Computed values

YHfNi intermetallic in P4/nmm by DFT-r2SCAN -> plasma frequency 3.23 eV, rms Fermi velocity 2.94 ×10⁵ m/s, resistivity times mean free path 14.5 ×10⁻¹⁶ Ω m², lowest plasma frequency 3.02 eV, highest plasma frequency 3.33 eV, resistivity times mean free path along best axis 13.9 ×10⁻¹⁶ Ω m²
Y4SiAs2S in P2/m by DFT-r2SCAN -> plasma frequency 2.05 eV, rms Fermi velocity 5.79 ×10⁵ m/s, resistivity times mean free path 71.0 ×10⁻¹⁶ Ω m², lowest plasma frequency 1.81 eV, highest plasma frequency 2.18 eV, resistivity times mean free path along best axis 61.4 ×10⁻¹⁶ Ω m²
Ti3NiC in Cmcm by DFT-r2SCAN -> plasma frequency 2.66 eV, rms Fermi velocity 2.29 ×10⁵ m/s, resistivity times mean free path 17.5 ×10⁻¹⁶ Ω m², lowest plasma frequency 1.72 eV, highest plasma frequency 3.62 eV, resistivity times mean free path along best axis 10.2 ×10⁻¹⁶ Ω m²
Er2ReC2 in Pnma by DFT-r2SCAN -> plasma frequency 2.66 eV, rms Fermi velocity 3.36 ×10⁵ m/s, resistivity times mean free path 26.0 ×10⁻¹⁶ Ω m², lowest plasma frequency 2.33 eV, highest plasma frequency 2.89 eV, resistivity times mean free path along best axis 21.1 ×10⁻¹⁶ Ω m²
Nb4GeC2P in P-6m2 by DFT-r2SCAN -> plasma frequency 4.35 eV, rms Fermi velocity 5.38 ×10⁵ m/s, resistivity times mean free path 14.9 ×10⁻¹⁶ Ω m², lowest plasma frequency 4.19 eV, highest plasma frequency 4.64 eV, resistivity times mean free path along best axis 12.6 ×10⁻¹⁶ Ω m²
Ca5Mg4Rh4 intermetallic in I4/m by DFT-r2SCAN -> plasma frequency 2.99 eV, rms Fermi velocity 4.41 ×10⁵ m/s, resistivity times mean free path 25.6 ×10⁻¹⁶ Ω m², lowest plasma frequency 2.88 eV, highest plasma frequency 3.21 eV, resistivity times mean free path along best axis 21.9 ×10⁻¹⁶ Ω m²
CaPd4Si2 (calcium palladium silicide) in P42/mnm by DFT-r2SCAN -> plasma frequency 4.39 eV, rms Fermi velocity 4.81 ×10⁵ m/s, resistivity times mean free path 13.5 ×10⁻¹⁶ Ω m², lowest plasma frequency 3.98 eV, highest plasma frequency 5.10 eV, resistivity times mean free path along best axis 11.9 ×10⁻¹⁶ Ω m²
Zr2TiS4 (zirconium titanium sulfide) in C2/m by DFT-r2SCAN -> plasma frequency 2.16 eV, rms Fermi velocity 3.04 ×10⁵ m/s, resistivity times mean free path 34.3 ×10⁻¹⁶ Ω m², lowest plasma frequency 1.69 eV, highest plasma frequency 2.45 eV, resistivity times mean free path along best axis 26.4 ×10⁻¹⁶ Ω m²